A H interstitial (H(i)) in diamond-cubic germanium in Fd-3m (at the measured lattice, charge +1, D3d symmetry, local vibrational mode: the highest of 2, an asymmetric Ge-H-Ge stretch) was studied in HSE06 hybrid DFT (remark: rough, as the stretch pulls hard on its neighbours), where its harmonic wavenumber (64-site cell, one k-point) equals 1933 cm-1.
The C–C complex (C(O)–C(O)) in monoclinic hafnia in P21/c (charge 0, at a 4-fold site of O and a 3-fold site of O, C1 symmetry, local vibrational mode: the only one, mainly a stretch of C-C) was studied in r2SCAN meta-GGA (remark: its lab check passed, but had no case like this), where its harmonic wavenumber equals 1327 cm-1 and its harmonic wavenumber (¹³C in place of ¹²C at both of the defect's C) equals 1275 cm-1.
Within rev-vdW-DF2, the band of the symmetric In-C stretch of CH3 bonded to In (one mode per cell) at the reacting site after the step O-H* + InMe3 → O-InMe2* + CH4 on hydroxylated (101) face of α-cristobalite SiO2 with 4.9 OH nm⁻² present as single silanols (1.6 nm² supercell) (remark: such values missed their lab check in r2SCAN+rVV10; the product may have lower forms) is found to have a harmonic wavenumber of 464 cm-1.
Within PBEsol at r2SCAN's lattice, vanadium (V, which isn't a vacancy) on Si's site next to interstitial C in 4H-SiC in P63mc (4H polytype, charge -1, C3v symmetry, local vibrational mode: the only one, an asymmetric C-C-V stretch) is found to have a harmonic wavenumber of 1535 cm-1.
The band of the symmetric Mo-F stretch of F bonded to Mo (mixed with the bend of OH bonded to two Al; one mode per cell) at the reacting site after the step O-MoF5* + H2O → O-MoF4(OH)* + HF (earlier: MoF6 binds at O-H and loses F as HF) on hydroxylated α-Al2O3(0001), with 15.3 bridging OH per nm² (1.4 nm² cell) was studied in rev-vdW-DF2 (remark: such values missed their lab check in r2SCAN+rVV10; the product may have lower forms; less sure, as it couples to atoms that were held), where its harmonic wavenumber equals 614 cm-1.
Within r2SCAN+rVV10, the band of the N-H stretch of hydrogen-bonded NH2 bonded to two Si (the lower in wavenumber of 2 such; one mode per cell) at the reacting site before the step N-MoCl4* + NH3 → N-MoCl3(NH2)* + HCl (earlier: MoCl5 binds at N-H and loses Cl as HCl; one surface proton had also moved) on β-Si3N4(0001) with 6.0 NH2 and 6.0 NH per nm² (1.5 nm² cell) (remark: such values missed their lab check in r2SCAN+rVV10) is found to have a harmonic wavenumber of 2914 cm-1 and a harmonic wavenumber with D in place of H of 2130 cm-1.
Within r2SCAN+rVV10, a loss peak (mostly the Si-H stretch of SiH bonded to three Si) in the infrared difference spectrum (after less before, reacting groups only, field normal to the surface, 20 cm-1 line width) of the step Si-H* + HfCp(NMe2)3 → Si-Hf(C5H5)(NMe2)2* + HNMe2 on hydrogen-terminated silicon (100)-(2×1) with one hydrogen atom at each end of every dimer (1.2 nm² supercell) (remark: the product may have lower forms) is found to have a harmonic wavenumber of 2157 cm-1.
Within r2SCAN+rVV10, the band of the bend of OH bonded to Ga (the highest in wavenumber of 4 such; 2 modes per cell) on hydroxylated (010) surface of β-Ga2O3 with terminal and bridging OH densities of 5.8 and 5.8 nm⁻² respectively (1.4 nm² supercell) (remark: such values missed their lab check in r2SCAN+rVV10; noisy force constants) is found to have a harmonic wavenumber (intensity-weighted mean) of 1027 cm-1 and a harmonic wavenumber with D in place of H of 749 cm-1.
The H–Y complex (H(i)–Y(Hf)) in monoclinic HfZrO4 (HZO) in Pc (polar orthorhombic phase, Hf and Zr in alternate (001) planes, charge -2, C1 symmetry, local vibrational mode: the highest of 3) was studied in HSE06 at r2SCAN's lattice, where its harmonic wavenumber equals 1484 cm-1.
The N–Al complex (N(O)–Al(Zn)) in B4 zinc oxide (charge 0, Cs symmetry, local vibrational mode: the highest of 9, shared by the defect's Al and N) was studied in HSE06 at r2SCAN's lattice (remark: its lab check passed, but had no case like this), where its harmonic wavenumber equals 813 cm-1.